Computed values

crystal; symmetry; system; functional; remark; result; measured
CoNi2Cu3Al6; Pm; -; PBEsol; -; "density of states within about 0.4 eV of the Fermi level 0.316 states/eV per atom; spin polarisation near the Fermi level -1.73 %; largest spin moment on one atom 0.178 μB"; -
RhSn4; P3_121, No. 152; (11-20)-plane biaxial strain: +2%; r2SCAN-L; -; density of states within about 0.4 eV of the Fermi level 0.330 states/eV per atom; -
Mn3Si; Fm-3m; -; PBEsol; doubtful; "lattice constant a 5.566 Å; density 7.432 g/cm³; mean distance to the nearest neighbour 2.410 Å; shortest distance from Mn to its first shell of neighbours 2.410 Å; longest distance from Mn to its first shell of neighbours 2.410 Å"; a = 5.72 Å (D0_3), density 6.6 g/cm³ (cubic)
HfReS2Se2; P-3m1; -; r2SCAN+rVV10; doubtful; formation energy -0.94 eV per atom; -